{"formula": "V_O–H complex near the interface of Al2O3 with As-terminated In0.5Ga0.5As(001)", "case": "1.0 Å into the amorphous Al2O3 from interface 1, the upper As-terminated (001) face of In0.5Ga0.5As against Al2O3", "xc": "HSE06", "remark": "one site in one model; one charge is only metastable; the glass itself may hold the carrier; this method missed its lab check", "transition level above valence band of In0.5Ga0.5As (+1/0) [eV]": 0.91}